DFT results

hexagonal Ti3Si (space group P6_3/mmc, #194) by r2SCAN -> volume 15 Å³/atom
hexagonal TaInS2 (space group P-6m2, #187) by r2SCAN+rVV10 -> magnetic moment 0.0 μB/atom